First-principles data

We ran harmonic transition-state theory on r2SCAN+rVV10//rev-vdW-DF2 on Mo–CH₃C(CH₂)(CH₃)N bond cleavage in adsorbed Mo(CH₃C(CH₂)(CH₃)N) on Mo(110), with both fragments staying adsorbed (remark: the same calculation in rev-vdW-DF2 missed its lab check on barriers; an earlier saddle may be higher) and found that its log10 of the rate constant of the forward reaction in s⁻¹ at 200 °C is 8.8, its log10 of the rate constant of the forward reaction in s⁻¹ at 300 °C is 9.5, its log10 of the rate constant of the forward reaction in s⁻¹ at 400 °C is 10.0 and its log10 of the reverse rate coefficient in s⁻¹ per surface site at 300 °C, for unit coverages of the reacting species is 8.1.

When the reaction CH3N(CH3)CHCH2* → CH3N(CH3)CCH2* + H* on Al/Ni-terminated NiAl(110) is calculated with harmonic transition-state theory on optB88-vdW//rev-vdW-DF2 (remark: the same calculation in rev-vdW-DF2 missed its lab check on barriers), the log10 of the rate constant of the forward reaction in s⁻¹ at 200 °C is 3.8, the log10 of the rate constant of the forward reaction in s⁻¹ at 300 °C is 5.5, the log10 of the rate constant of the forward reaction in s⁻¹ at 400 °C is 6.7, the log10 of the reverse rate coefficient in s⁻¹ per surface site at 300 °C, for unit coverages of the reacting species is 5.3 and the common logarithm of the reaction probability per molecule striking the surface from the gas at 300 °C is -5.6.

We ran harmonic transition-state theory on rev-vdW-DF2 on acac* + HCOOH* → Hacac* + HCOO* on Ru(101̄1) (Hacac: acetylacetone (enol), acac: acetylacetonate) (remark: this method missed its lab check on barriers) and found that its log10(k_f/s⁻¹) at 200 °C, per site at unit coverages is 10.7, its log10(k_f/s⁻¹) at 300 °C, per site at unit coverages is 11.4, its log10(k_f/s⁻¹) at 400 °C, per site at unit coverages is 11.9 and its log10 of the reverse rate coefficient in s⁻¹ per surface site at 300 °C, for unit coverages of the reacting species is 9.2.

We ran harmonic transition-state theory on optB88-vdW//rev-vdW-DF2 on *SiF₂I₂ → *SiFI₂ + *F on the Co/Si-terminated CoSi(100) facet (remark: the same calculation in rev-vdW-DF2 missed its lab check on barriers; only an estimate, as no saddle converged) and found that its log10 of the rate constant of the forward reaction in s⁻¹ at 200 °C is 7.2, its log10 of the rate constant of the forward reaction in s⁻¹ at 300 °C is 8.2, its log10 of the rate constant of the forward reaction in s⁻¹ at 400 °C is 8.9, its log10 of the reverse rate coefficient in s⁻¹ per surface site at 300 °C, for unit coverages of the reacting species is -1.4 and its common logarithm of the reaction probability per molecule striking the surface from the gas at 300 °C is 0.0.

When the reaction Ti(N(CH3)2)* → Ti(CH3NCH2)* + H* on Si-terminated C54-TiSi2(111) is calculated with harmonic transition-state theory on r2SCAN+rVV10//rev-vdW-DF2 (remark: the same calculation in rev-vdW-DF2 missed its lab check on barriers; the barrier may be too low, as DFT didn't follow the whole path), the log10 of the rate constant of the forward reaction in s⁻¹ at 200 °C is 2.3, the log10 of the rate constant of the forward reaction in s⁻¹ at 300 °C is 4.1, the log10 of the rate constant of the forward reaction in s⁻¹ at 400 °C is 5.3 and the log10 of the reverse rate coefficient in s⁻¹ per surface site at 300 °C, for unit coverages of the reacting species is 8.7.

When Mo(OH)Cl₄(ads) → MoOCl₄(ads) + H(ads) on Si-terminated tetragonal MoSi₂(112) is calculated with harmonic transition-state theory on rev-vdW-DF2 (remark: this method missed its lab check on barriers), the log10 of the rate constant of the forward reaction in s⁻¹ at 200 °C is 1.7, the log10 of the rate constant of the forward reaction in s⁻¹ at 300 °C is 3.7 and the log10 of the rate constant of the forward reaction in s⁻¹ at 400 °C is 5.1.

When *Ni(CH₂CHCH₂)₂ → *Ni(CH₂CHCH₂) + *CH₂CHCH₂ on the Si-terminated (111) facet of NiSi₂ is calculated with harmonic transition-state theory on r2SCAN+rVV10//rev-vdW-DF2 (remark: the same calculation in rev-vdW-DF2 missed its lab check on barriers), the log10 of the rate constant of the forward reaction in s⁻¹ at 200 °C is 11.5, the log10 of the rate constant of the forward reaction in s⁻¹ at 300 °C is 11.9, the log10 of the rate constant of the forward reaction in s⁻¹ at 400 °C is 12.1, the log10 of the reverse rate coefficient in s⁻¹ per surface site at 300 °C, for unit coverages of the reacting species is 7.2 and the common logarithm of the reaction probability per molecule striking the surface from the gas at 300 °C is 0.0.

When the reaction H2O* + O* → 2 OH* on Ir(211) is calculated with harmonic transition-state theory on r2SCAN+rVV10//rev-vdW-DF2 (remark: the same calculation in rev-vdW-DF2 missed its lab check on barriers), the log10(k_f/s⁻¹) at 200 °C, per site at unit coverages is 8.5, the log10(k_f/s⁻¹) at 300 °C, per site at unit coverages is 9.1, the log10(k_f/s⁻¹) at 400 °C, per site at unit coverages is 9.4 and the log10 of the reverse rate coefficient in s⁻¹ per surface site at 300 °C, for unit coverages of the reacting species is 5.7.

When the reaction CH2NC* → CH2* + CN* on Al/Rh-terminated RhAl(110) is calculated with harmonic transition-state theory on optB88-vdW//rev-vdW-DF2 (remark: the same calculation in rev-vdW-DF2 missed its lab check on barriers), the log10 of the rate constant of the forward reaction in s⁻¹ at 200 °C is 7.2, the log10 of the rate constant of the forward reaction in s⁻¹ at 300 °C is 8.3, the log10 of the rate constant of the forward reaction in s⁻¹ at 400 °C is 9.1 and the log10 of the reverse rate coefficient in s⁻¹ per surface site at 300 °C, for unit coverages of the reacting species is 6.6.

When scission of surface-bound CHCHCHC into surface-bound CHCHC and CH on Rh(111) is calculated with harmonic transition-state theory on r2SCAN+rVV10//rev-vdW-DF2 (remark: the same calculation in rev-vdW-DF2 missed its lab check on barriers; the slab's lower magnetic state isn't used), the log10 of the rate constant of the forward reaction in s⁻¹ at 200 °C is 3.2, the log10 of the rate constant of the forward reaction in s⁻¹ at 300 °C is 4.9, the log10 of the rate constant of the forward reaction in s⁻¹ at 400 °C is 6.1 and the log10 of the reverse rate coefficient in s⁻¹ per surface site at 300 °C, for unit coverages of the reacting species is 3.6.

When the process MoO(NH₃)(a) → Mo(NH₂)(OH)(a) on a β-Mo₂N(001) slab terminated by Mo/N is calculated with harmonic transition-state theory on rev-vdW-DF2 (remark: this method missed its lab check on barriers), the log10 of the rate constant of the forward reaction in s⁻¹ at 200 °C is 1.1, the log10 of the rate constant of the forward reaction in s⁻¹ at 300 °C is 3.1 and the log10 of the rate constant of the forward reaction in s⁻¹ at 400 °C is 4.5.

When cyclo[CH₂CH₂CH₂CH₂CH](ads) → cyclo[CH₂CH₂CH₂CHCH](ads) + H(ads) over Si-terminated CoSi₂ (111) is calculated with harmonic transition-state theory on RPBE//rev-vdW-DF2, the log10 of the rate constant of the forward reaction in s⁻¹ at 200 °C is 2.1, the log10 of the rate constant of the forward reaction in s⁻¹ at 300 °C is 4.0, the log10 of the rate constant of the forward reaction in s⁻¹ at 400 °C is 5.3 and the log10 of the reverse rate coefficient in s⁻¹ per surface site at 300 °C, for unit coverages of the reacting species is 8.7.

When the reaction TiBr4* + H* → TiBr3* + HBr* on N/Ti-terminated TiN(100) is calculated with harmonic transition-state theory on rev-vdW-DF2 (remark: this method missed its lab check on barriers; freeing the products takes more than this barrier; only an estimate, as no saddle converged; a reactant or product has no intact minimum), the log10(k_f/s⁻¹) at 200 °C, per site at unit coverages is -6.4, the log10(k_f/s⁻¹) at 300 °C, per site at unit coverages is -2.9 and the log10(k_f/s⁻¹) at 400 °C, per site at unit coverages is -0.4.

We ran harmonic transition-state theory on RPBE//rev-vdW-DF2 on CH₃C(CH)O* + O* -> CH₃C(C)O* + OH* on Cu (111) and found that its log10(k_f/s⁻¹) at 200 °C, per site at unit coverages is 0.9, its log10(k_f/s⁻¹) at 300 °C, per site at unit coverages is 3.0, its log10(k_f/s⁻¹) at 400 °C, per site at unit coverages is 4.5 and its log10 of the reverse rate coefficient in s⁻¹ per surface site at 300 °C, for unit coverages of the reacting species is 4.9.

When the elementary step PF* → F* + P* on the Ni-terminated (100) surface of δ-phase Ni₂Si in the b < a < c axis setting is calculated with harmonic transition-state theory on optB88-vdW//rev-vdW-DF2 (remark: the same calculation in rev-vdW-DF2 missed its lab check on barriers), the log10 of the rate constant of the forward reaction in s⁻¹ at 200 °C is 6.1, the log10 of the rate constant of the forward reaction in s⁻¹ at 300 °C is 7.3 and the log10 of the rate constant of the forward reaction in s⁻¹ at 400 °C is 8.1.

When the surface reaction Ta(NH₂)Cl₄(ads) → Ta(HCl)(NH)Cl₃(ads) on N-terminated ε-TaN(101̄1) is calculated with harmonic transition-state theory on optB88-vdW//rev-vdW-DF2 (remark: the same calculation in rev-vdW-DF2 missed its lab check on barriers; a bond is so stretched that an adsorbate may be little more than its pieces; the barrier may be far too high, as the path may not begin at the reactant's lowest pose), the log10 of the rate constant of the forward reaction in s⁻¹ at 200 °C is -2.7, the log10 of the rate constant of the forward reaction in s⁻¹ at 300 °C is 0.2 and the log10 of the rate constant of the forward reaction in s⁻¹ at 400 °C is 2.2.